Calculations on P21/c Hf0.5Zr0.5O2 co-doped with 6.25% La and 6.25% Y on the cation sublattice, charge-compensated by vacancies on 3.12% of O sites (fully relaxed, single Hf14Zr14La2Y2O62 SQS) with HSE06 yield an ε_r^S (static, mean) of 19.2, a lowest eigenvalue of the clamped static dielectric tensor of 16.8, an intermediate principal static dielectric constant at constant strain of 19.9 and a maximum principal static dielectric constant, strain-clamped of 21.0.
Calculations on SrHfO3 perovskite (1 In replacing Hf, 1 H interstitial, 8-f.u. cell) (minimum-energy configuration among those sampled, fully optimized, P1 symmetry, a ≤ b ≤ c in pseudocubic notation, monodomain, clamped-cell response at 0 K) with r²SCAN+rVV10 with PBEsol's Born charges and ε∞ (remark: this method missed its lab check) yield a mean static dielectric constant ε_0 of 25.3, an ε_s along a of 23.1, a static dielectric tensor component ε_bb of 24.2 and a static ε_r along c of 28.5.
Calculations on t-phase HfO2 (space group P42/nmc) with 6.25 cation% Ca and 12.5 cation% Ta (fully relaxed, single Hf26Ta4Ca2O64 SQS) with r²SCAN+rVV10 (remark: this method missed its lab check; the tetragonal cell is distorted, and is tetragonal only on average) yield an ε_r^S (static, mean) of 36.9, a lowest eigenvalue of the clamped static dielectric tensor of 17.6, an intermediate principal static dielectric constant at constant strain of 43.3 and a maximum principal static dielectric constant, strain-clamped of 50.0.
With LDA, we obtain for HfO2:(Y,V) in the polar Pca2₁ phase, on 6.25% and 6.25% of cation sites respectively (fully relaxed, single Hf28Y2V2O64 SQS) an ε_r^S (static, mean) of 26.9, a static k value along the long a-axis at fixed strain of 26.8, an ε_22(0), electronic plus ionic, at fixed strain of 27.1 and a static dielectric tensor component ε_33 at fixed strain, with 3 along the polar axis c of 26.8.
With LDA, we obtain for Eu-doped m-ZrO2 (P21/c), 6.25 cat% Eu, with 1.56% compensating O vacancies (fully relaxed, single Zr30Eu2O63 SQS) an ε_r^S (static, mean) of 19.2, a lowest eigenvalue of the clamped static dielectric tensor of 16.2, an intermediate principal static dielectric constant at constant strain of 19.8 and a maximum principal static dielectric constant, strain-clamped of 21.7.
With PBEsol, we obtain for perovskite BaTiO3 with 6 Nd for Ba and 6 Al for Ti in 8 formula units (one quasi-random cell, stress-free, space group Ama2, pseudocubic axes a ≤ b ≤ c, single domain at 0 K and fixed strain) (remark: the same calculation in r2SCAN+rVV10 missed its lab check; its symmetry isn't settled; one mode may be slightly unstable) a mean static dielectric constant ε_0 of 36.8, an ε_s along a of 37.4, a lower bound on the static permittivity along b of 33 and a lower bound on the static permittivity along c of 33.0.
Calculations on Hf0.5Zr0.5O2 in the tetragonal P42/nmc structure with La replacing 12.5% of the cations and F replacing 6.25% of the anions (fully relaxed, single Hf14Zr14La4O60F4 SQS) with PBEsol (remark: the same calculation in r2SCAN+rVV10 missed its lab check; the tetragonal cell is distorted, and is tetragonal only on average) yield an ε_r^S (static, mean) of 31.2, a lowest eigenvalue of the clamped static dielectric tensor of 26.6, an intermediate principal static dielectric constant at constant strain of 31.1 and a maximum principal static dielectric constant, strain-clamped of 35.8.
Calculations on Hf0.5Zr0.5O2:(Ca,W) in the polar Pca2₁ phase, on 3.12% and 3.12% of cation sites respectively (fully relaxed, single Hf15Zr15CaWO64 SQS) with HSE06 yield an ε_r^S (static, mean) of 23.8, a static k value along the long a-axis at fixed strain of 20.3, an ε_22(0), electronic plus ionic, at fixed strain of 25.6 and a static dielectric tensor component ε_33 at fixed strain, with 3 along the polar axis c of 25.3.
Calculations on Zn-doped rock-salt CaO (2 Zn replacing Ca in 16 formula units) (one quasi-random cell, stress-free, space group Fmm2, pseudocubic axes a ≤ b ≤ c, single domain at 0 K and fixed strain) with PBEsol (remark: the same calculation in r2SCAN+rVV10 missed its lab check; functionals disagree on whether it's polar; the cell is polar, so this may be a frozen ferroelectric's response) yield a mean static dielectric constant ε_0 of 40.5, an ε_s along a of 43.0, a static dielectric tensor component ε_bb of 39.2 and a static ε_r along c of 39.2.
With PBEsol, we obtain for Mg-doped m-HfO2 (P21/c), 6.25 cat% Mg, with 3.12% compensating O vacancies (epitaxially strained to the (111) plane of the polar phase at -2% biaxial strain, in its own lowest-energy orientation, single Hf30Mg2O62 SQS) (remark: not checked against measurements; the monoclinic phase is strongly distorted) an ε_r^S (static, mean) of 20.6, a low-frequency clamped dielectric constant normal to the film, long axis at about 55° and twofold axis at about 55° to the normal, normal within its acute angle of 20.3, a tr(ε_∞)/3 of 4.83, a lowest eigenvalue of the clamped static dielectric tensor of 16.3, an intermediate principal static dielectric constant at constant strain of 20.4 and a maximum principal static dielectric constant, strain-clamped of 25.1.
With LDA, we obtain for Ga/P co-substituted Hf0.5Zr0.5O2 (monoclinic, P21/c) with cation fractions of 6.25% and 6.25%, respectively (fully relaxed, single Hf14Zr14Ga2P2O64 SQS) an ε_r^S (static, mean) of 18.6, a lowest eigenvalue of the clamped static dielectric tensor of 15.9, an intermediate principal static dielectric constant at constant strain of 19.2 and a maximum principal static dielectric constant, strain-clamped of 20.7.
With r²SCAN+rVV10 with PBEsol's Born charges and ε∞, we obtain for perovskite-phase SrHfO3 with 1 tungsten substituted for hafnium and 1 strontium vacancy for every 8 formula units (minimum-energy configuration among those sampled, fully optimized, P1 symmetry, a ≤ b ≤ c in pseudocubic notation, monodomain, clamped-cell response at 0 K) (remark: this method missed its lab check; the cell is polar, so this may be a frozen ferroelectric's response) a mean static dielectric constant ε_0 of 36.1, an ε_s along a of 39.4, a static dielectric tensor component ε_bb of 36.4 and a static ε_r along c of 32.5.
With LDA, we obtain for the polar Pca2₁ phase of HfO2 with 12.5 cat.% Y and compensating vacancies on 3.12% of O sites, the Y filling adjacent cation planes perpendicular to b in turn (Hf28Y4O62 cell at its equilibrium lattice parameters) an ε_r^S (static, mean) of 22.0, a static k value along the long a-axis at fixed strain of 19.6, an ε_22(0), electronic plus ionic, at fixed strain of 22.6 and a static dielectric tensor component ε_33 at fixed strain, with 3 along the polar axis c of 23.8.
Calculations on tetragonal (P42/nmc) ZrO2 with Sc on 6.25% of the cation sites and W on 3.12% of the cation sites (stress-free, one quasi-random Zr29Sc2WO64 cell) with HSE06 (remark: the same calculation in r2SCAN+rVV10 missed its lab check; the cell is held, and may deform if free) yield an ε_r^S (static, mean) of 51.9, a lowest eigenvalue of the clamped static dielectric tensor of 19.4, an intermediate principal static dielectric constant at constant strain of 63.2 and a maximum principal static dielectric constant, strain-clamped of 73.1.
With LDA, we obtain for t-phase Hf0.5Zr0.5O2 (space group P42/nmc) with 6.25 cation% Al and 6.25 cation% Ta (epitaxially strained to the (001) plane of the polar phase at 0% biaxial strain, in its own lowest-energy orientation, single Hf14Zr14Al2Ta2O64 SQS) (remark: the same calculation in r2SCAN+rVV10 missed its lab check; the tetragonal cell is distorted, and is tetragonal only on average) an ε_r^S (static, mean) of 32.9, an ε_⊥ at constant strain (4-fold axis in-plane) of 38.1, a lowest eigenvalue of the clamped static dielectric tensor of 18.9, an intermediate principal static dielectric constant at constant strain of 37.7 and a maximum principal static dielectric constant, strain-clamped of 41.9.
Calculations on polar o-HfO2 co-doped with cation-site Y (6.25%) and anion-site H (3.12%) (fully relaxed, single Hf30Y2O62H2 SQS) with HSE06 yield an ε_r^S (static, mean) of 20.6, a static k value along the long a-axis at fixed strain of 18.1, an ε_22(0), electronic plus ionic, at fixed strain of 21.9 and a static dielectric tensor component ε_33 at fixed strain, with 3 along the polar axis c of 21.9.
Calculations on tetragonal (P42/nmc) Hf0.5Zr0.5O2 with N on 3.12% of the anion sites and F on 3.12% of the anion sites (stress-free, one quasi-random Hf16Zr16O60N2F2 cell) with PBEsol (remark: the same calculation in r2SCAN+rVV10 missed its lab check; the tetragonal cell is distorted, and is tetragonal only on average) yield an ε_r^S (static, mean) of 43.0, a lowest eigenvalue of the clamped static dielectric tensor of 21.0, an intermediate principal static dielectric constant at constant strain of 44.5 and a maximum principal static dielectric constant, strain-clamped of 63.4.
Calculations on the polar orthorhombic Pca21 phase of HfO2 codoped with nitrogen on 3.12% and hydrogen on 3.12% of the anion sites (Hf32O60N2H2 cell at its equilibrium lattice parameters) with HSE06 yield an ε_r^S (static, mean) of 20.5, a static k value along the long a-axis at fixed strain of 18.4, an ε_22(0), electronic plus ionic, at fixed strain of 21.4 and a static dielectric tensor component ε_33 at fixed strain, with 3 along the polar axis c of 21.7.
With LDA, we obtain for rutile TiO2–HfO2 with (100) superlattice ordering (7/1 periodicity in cation planes, lattice fixed at its zero-stress parameters, space group P2/m, directions as in ideal rutile, single domain at T = 0 K) (remark: the same calculation in r2SCAN+rVV10 missed its lab check; the rutile cell can't hold a distortion that may lower it; functionals disagree on whether it's polar; undoped rutile TiO2 comes out much too soft) a mean static dielectric constant ε_0 of 405, a static permittivity ε_⊥ perpendicular to the layers of 124, an ε_s along a of 124, a static dielectric tensor component ε_bb of 163 and a static ε_r along c of 930.
Calculations on N-substituted o-Hf0.5Zr0.5O2 (Pca2₁, polar) with N on 3.12% of anion sites and compensating vacancies on 1.56% of O sites ((001) film, ε_xx = ε_yy = -2%, single SQS cell (Hf16Zr16O61N2)) with r²SCAN+rVV10 (remark: not checked against measurements) yield an ε_r^S (static, mean) of 21.3, a clamped out-of-plane dielectric constant of the film (static) of 23.4, a tr(ε_∞)/3 of 4.99, a static k value along the long a-axis at fixed strain of 18.8, an ε_22(0), electronic plus ionic, at fixed strain of 21.7 and a static dielectric tensor component ε_33 at fixed strain, with 3 along the polar axis c of 23.4.
Calculations on C-substituted m-phase Hf0.5Zr0.5O2 (P21/c) with an anion-site C fraction of 3.12% and a compensating O-vacancy fraction of 3.12% (fully relaxed, single Hf16Zr16C2O60 SQS) with PBEsol yield an ε_r^S (static, mean) of 19.4, a lowest eigenvalue of the clamped static dielectric tensor of 16.9, an intermediate principal static dielectric constant at constant strain of 20.3 and a maximum principal static dielectric constant, strain-clamped of 21.1.
With LDA, we obtain for HfO2 in the tetragonal P42/nmc structure with Al replacing 3.12% of the cations and H replacing 1.56% of the anions (fully relaxed, single Hf31AlO63H SQS) (remark: the same calculation in r2SCAN+rVV10 missed its lab check; the tetragonal cell is distorted, and is tetragonal only on average) an ε_r^S (static, mean) of 28.3, a lowest eigenvalue of the clamped static dielectric tensor of 18.8, an intermediate principal static dielectric constant at constant strain of 30.3 and a maximum principal static dielectric constant, strain-clamped of 35.8.
Calculations on t-phase Hf0.5Zr0.5O2 (space group P42/nmc) with 6.25 cation% Ge and 6.25 cation% Ce (fully relaxed, single Hf14Zr14Ge2Ce2O64 SQS) with r²SCAN (remark: the same calculation in r2SCAN+rVV10 missed its lab check; the tetragonal cell is distorted, and is tetragonal only on average; functionals disagree widely) yield an ε_r^S (static, mean) of 54.3, a lowest eigenvalue of the clamped static dielectric tensor of 20.3, an intermediate principal static dielectric constant at constant strain of 67.2 and a maximum principal static dielectric constant, strain-clamped of 75.3.
Calculations on t-phase Hf0.5Zr0.5O2 (space group P42/nmc) with 3.12 cation% Si and 3.12 cation% Ce (fully relaxed, single Hf15Zr15SiCeO64 SQS) with r²SCAN (remark: the same calculation in r2SCAN+rVV10 missed its lab check; the tetragonal cell is distorted, and is tetragonal only on average) yield an ε_r^S (static, mean) of 39.8, a lowest eigenvalue of the clamped static dielectric tensor of 19.8, an intermediate principal static dielectric constant at constant strain of 43.2 and a maximum principal static dielectric constant, strain-clamped of 56.5.
With r²SCAN+rVV10, we obtain for tetragonal P42/nmc HfO2 with Lu substituting 6.25% of the cation sites and charge-compensating vacancies on 1.56% of the O sites (epitaxially strained to the (111) plane of the polar phase at 0% biaxial strain, in its own lowest-energy orientation, single Hf30Lu2O63 SQS) (remark: this method missed its lab check; the tetragonal cell is distorted, and is tetragonal only on average) an ε_r^S (static, mean) of 45.0, a static ε^S_33 in the film frame, fourfold axis at ~55° to the film normal of 38.0, a lowest eigenvalue of the clamped static dielectric tensor of 18.7, an intermediate principal static dielectric constant at constant strain of 43.7 and a maximum principal static dielectric constant, strain-clamped of 72.6.
With r²SCAN, we obtain for HfO2 in the tetragonal P42/nmc structure with La replacing 6.25% of the cations and H replacing 3.12% of the anions (fully relaxed, single Hf30La2O62H2 SQS) (remark: the same calculation in r2SCAN+rVV10 missed its lab check; the tetragonal cell is distorted, and is tetragonal only on average) an ε_r^S (static, mean) of 50.8, a lowest eigenvalue of the clamped static dielectric tensor of 21.1, an intermediate principal static dielectric constant at constant strain of 52.4 and a maximum principal static dielectric constant, strain-clamped of 78.8.
With PBEsol, we obtain for monoclinic (P21/c) HfO2 with Na on 6.25% of the cation sites and compensating vacancies on 4.69% of the O sites (stress-free, one quasi-random Hf30Na2O61 cell) an ε_r^S (static, mean) of 17.4, a lowest eigenvalue of the clamped static dielectric tensor of 15.0, an intermediate principal static dielectric constant at constant strain of 18.3 and a maximum principal static dielectric constant, strain-clamped of 18.9.
With PBEsol, we obtain for Nd/Al co-doped BaTiO3 perovskite (2 Nd replacing Ba and 2 Al replacing Ti per 8 f.u.) (single SQS, zero stress, Cm, pseudocubic a ≤ b ≤ c, monodomain, 0 K, clamped) (remark: the same calculation in r2SCAN+rVV10 missed its lab check; the cell is polar, so this may be a frozen ferroelectric's response) a mean static dielectric constant ε_0 of 148, an ε_s along a of 310, a static dielectric tensor component ε_bb of 66.5 and a static ε_r along c of 66.5.
Calculations on Sr/Nb co-substituted HfO2 (monoclinic, P21/c) with cation fractions of 6.25% and 12.5%, respectively (fully relaxed, single Hf26Nb4Sr2O64 SQS) with r²SCAN yield an ε_r^S (static, mean) of 19.9, a lowest eigenvalue of the clamped static dielectric tensor of 15.8, an intermediate principal static dielectric constant at constant strain of 21.3 and a maximum principal static dielectric constant, strain-clamped of 22.7.
Calculations on tetragonal (P42/nmc) HfO2 with La on 6.25% of the cation sites and compensating vacancies on 1.56% of the O sites (clamped to the polar phase's (111) plane at +3% biaxial strain, in its own lowest orientation, one quasi-random Hf30La2O63 cell) with LDA (remark: the same calculation in r2SCAN+rVV10 missed its lab check; the tetragonal cell is distorted, and is tetragonal only on average; linear only in small fields) yield an ε_r^S (static, mean) of 29.0, a static ε^S_33 in the film frame, fourfold axis at ~55° to the film normal of 23.6, a lowest eigenvalue of the clamped static dielectric tensor of 21.8, an intermediate principal static dielectric constant at constant strain of 27.7 and a maximum principal static dielectric constant, strain-clamped of 37.6.
With LDA, we obtain for perovskite-type BaZrO3 with 1 Ba atom and 1 O atom removed from a cell of 8 formula units (most stable configuration found, relaxed to zero stress, Amm2, a_pc ≤ b_pc ≤ c_pc, single-domain at 0 K, fixed strain) (remark: the same calculation in r2SCAN+rVV10 missed its lab check) a mean static dielectric constant ε_0 of 36.3, an ε_s along a of 35.5, a static dielectric tensor component ε_bb of 35.5 and a static ε_r along c of 37.8.
With HSE06, we obtain for polar orthorhombic Hf0.75Zr0.25O2 (space group 29) with a cation-site Ge fraction of 3.12% (fully relaxed, single Hf23Zr8GeO64 SQS) an ε_r^S (static, mean) of 22.4, a static k value along the long a-axis at fixed strain of 19.0, an ε_22(0), electronic plus ionic, at fixed strain of 24.5 and a static dielectric tensor component ε_33 at fixed strain, with 3 along the polar axis c of 23.5.